Simulation summary

formula; space group; theory; E_mix (ref. Pb2Sn2S3Se and Pb2Sn2Te3Se, both Cm) [meV/atom]
Pb2Sn2TeS2Se; Cm; HSE; 13.75